DFT results

strained cells' stresses (r2SCAN+rVV10) predicts that BiAl2Se4 [P4/nnc, tetragonal] has a longitudinal modulus M passed to AMSET of 54 GPa.
strained cells' stresses (r2SCAN) predicts that antiperovskite Ca3BiN [Pm-3m, cubic] has a longitudinal modulus M passed to AMSET of 128 GPa.
strained cells' stresses (r2SCAN+rVV10) predicts that Sb2TeS2 [C2/m, monoclinic] has a longitudinal modulus M passed to AMSET of 40 GPa.
strained cells' stresses (r2SCAN) predicts that chalcopyrite zinc germanium arsenide [I-42d, tetragonal] has a longitudinal modulus M passed to AMSET of 129 GPa.
strained cells' stresses (r2SCAN+rVV10) predicts that InSiTe3 [P-31m, trigonal] has a longitudinal modulus M passed to AMSET of 49 GPa.
strained cells' stresses (r2SCAN+rVV10) gives HfH2S [R3m, rhombohedral] a longitudinal modulus M passed to AMSET of 250 GPa.
strained cells' stresses (r2SCAN) predicts that Ba2InO3I [P4/nmm, tetragonal] (temperature: 600, bands: hse06, carriers: holes, doping: 19) has a longitudinal modulus M passed to AMSET of 60 GPa.
strained cells' stresses (r2SCAN) gives monoclinic Cu2SiS3 a longitudinal modulus M passed to AMSET of 142 GPa.